DFT results

Q: What does GGA-PBE give for the (1 0 0) facet of ordered Ga0.5Al0.5N (Pmn2_1, no. 31) (film 9.4 angstroms in thickness)?
A: The E_vac − E_VBM is 5.86 eV.

Task: estimate the r²SCAN result for GaSnTe2 (P4/mmm, no. 123).
Answer: lattice constant a 4.355 angstrom, length of lattice vector c 6.108 angstrom, density 6.358 g cm⁻³, average distance from each atom to its closest neighbor 3.054 angstrom and shortest interatomic distance 3.054 angstrom

Q: What does LDA give for a free-standing 2D crystal of SeTeV (P-3m1, no. 164) (3-layer)?
A: The density of states at the Fermi level is 0.742 states/eV per atom, the spin polarisation near the Fermi level is 3.38 % and the largest on-site spin moment is 0.544 μB.

Q: What does PW91 give for neutral interstitial Hf in AgHf2IrSn2 (R3m, no. 160) (24-atom supercell, referenced to the pure elements) (remark: doubtful: it includes the strain energy of another functional's geometry)?
A: The defect formation enthalpy ΔH_f is 2.90 eV.